Compound, System, Theory, Remark, Calculated change in the gap between the host-like VBM and CBM on doping [eV]
cubic ZnS (F-43m) with Br on 3.12% of the S sites (8.0×10²⁰ cm⁻³), "periodic array of neutral dopants, at the undoped r2SCAN lattice, no spin-orbit coupling", DFT (r2SCAN), the same calculation in HSE06 missed its lab check, -0.012
β-Ga2O3 (C2/m) with Ta on 4.17% of the Ga sites (1.6×10²¹ cm⁻³), "periodic array of neutral dopants, site beside 6 O, at the undoped r2SCAN lattice, site symmetry m, no spin-orbit coupling", LAK on r2SCAN geometries, the same calculation in HSE06 missed its lab check, 0.056
"S-doped ZnO (P63mc, 1.39% of O sites substituted, 5.9×10²⁰ cm⁻³)", "periodic array of neutral dopants, at the undoped r2SCAN lattice, no spin-orbit coupling", TASK on r2SCAN geometries, the same calculation in HSE06 missed its lab check, 0.022
"Nb-doped In₂O₃ (Ia-3, 4.8×10²⁰ cm⁻³, 1.56% of In sites substituted)", "periodic array of neutral dopants, site beside 6 O, at the undoped r2SCAN lattice, site symmetry 2, no spin-orbit coupling", LAK on r2SCAN geometries, the same calculation in HSE06 missed its lab check, 0.036
"I-doped InGaZnO₄ (R3m, 1.56% of O sites, 7.7×10²⁰ cm⁻³)", "crystal with Ga and Zn in separate layers, periodic array of neutral dopants, site beside 1 Ga and 3 Zn, at the undoped r2SCAN lattice, no spin-orbit coupling", DFT (r2SCAN), the same calculation in HSE06 missed its lab check, 0.000
"Ge-doped InGaZnO₄ (R3m, 4% of Ga sites, 4.9×10²⁰ cm⁻³)", "crystal with Ga and Zn in separate layers, periodic array of neutral dopants, at the undoped r2SCAN lattice, no spin-orbit coupling", TASK on r2SCAN geometries, the same calculation in HSE06 missed its lab check, -0.062
orthorhombic Pmc2₁ MgZnO₂ with Ga at 1.3×10²¹ cm⁻³ on 6.25% of Mg sites, "ordered alloy, periodic array of neutral dopants, at the undoped r2SCAN lattice, no spin-orbit coupling", LAK on r2SCAN geometries, the same calculation in HSE06 missed its lab check, -0.117
GaAlAs₂ (P-4m2) doped with silicon to 3.4×10²⁰ cm⁻³ (3.12% of the aluminum sites), "ordered alloy, periodic array of neutral dopants, at the undoped r2SCAN lattice, no spin-orbit coupling", LAK on r2SCAN geometries, the same calculation in HSE06 missed its lab check, -0.022